Formula  Symmetry  Case  Theory  Result
RhGa  Pm3̄m  at the lattice parameters of CoGa  HISS  average DOS within approximately ±0.2 eV of the Fermi level 0.171 states/eV per atom; mean magnitude of the group velocity on the Fermi surface 8.649 10⁵ m/s
MoRu2Cu  P4/mmm  -  PBEsol  average DOS within approximately ±0.2 eV of the Fermi level 0.706 states/eV per atom; mean magnitude of the group velocity on the Fermi surface 3.318 10⁵ m/s; Hill shear modulus 78.05 GPa; Hill-averaged Young's modulus 214.0 GPa; directionally averaged bare plasma frequency 4.353 eV; free-carrier plasma energy in the ab plane 4.815 eV
ZrNbSb  I4/mmm  -  r²SCAN+D3(BJ)+SOC  average DOS within approximately ±0.2 eV of the Fermi level 0.533 states/eV per atom
Ga₄N₃As  P3m1  -1.5% axial strain in the [11̄00] direction  LDA  average DOS within approximately ±0.2 eV of the Fermi level 0.120 states/eV per atom